r2SCAN run on La3 Ni3 Si7 (Amm2), (010)-oriented surface, without spin polarization finished: surface formation energy = 1.27 J/m^2
r2SCAN run on MgHfCo4 (F-43m), (111) surface finished: surface formation energy = 2.19 J/m^2
r2SCAN run on CrGa2 (P4/mmm), (001) surface finished: surface formation energy = 1.34 J/m^2
r²SCAN+rVV10 run on Bi1 La8 Sn5 (I-4), (001)-oriented surface finished: surface formation energy = 1.05 J/m^2
r2SCAN run on Ba2NpNbO6 (C2/m), (100) surface (remark: perhaps lowered by a distortion) finished: surface formation energy = 0.90 J/m^2
r2SCAN run on Au1 Ca7 Mg4 O12 (Cm), (310)-oriented surface finished: surface formation energy = 0.97 J/m^2
r2SCAN run on PrPdSn (P-62m), (20-21) surface finished: surface formation energy = 1.10 J/m^2
r2SCAN run on C1 Cr1 Ge1 V1 (P-3m1), (0001)-oriented surface, without spin polarization finished: surface formation energy = 2.14 J/m^2